According to DFT-r2SCAN, ordered Ga1.5Al0.5O3 (P-1) has a formation energy of -2.39 eV/atom.
At the r2SCAN+rVV10 level, NiAuSn2Bi4 (P2_1/m) shows a formation energy of -0.08 eV/atom.
According to r2SCAN+rVV10, PtCu2P2 (Cmmm) has a formation energy of -0.06 eV/atom.
At the DFT-r2SCAN level, TiVSi4 (P4/mmm) shows a formation energy of -0.36 eV/atom.
At the DFT-r2SCAN level, hexagonal Mn3Ge (P63/mmc) shows a formation energy of -0.12 eV/atom.
According to DFT-r2SCAN, Co5AlSi2 (Pbam) has a formation energy of -0.30 eV/atom.
According to DFT-HSE06, Li6Tc3N6HF2 (P6_3/mcm) has a formation energy of -1.03 eV/atom.
At the DFT-r2SCAN level, Ag2ZnRuO4 (C2/c) shows a formation energy of -0.91 eV/atom.